{"compound": "Zr8Fe3Ni", "space_group": "P422", "method": "AM05", "remark": "doubtful: it includes the strain energy of another functional's geometry", "excess enthalpy over a mechanical mixture of I4/mcm Zr2Ni and I4/mcm Zr2Fe [meV/atom]": 6.758}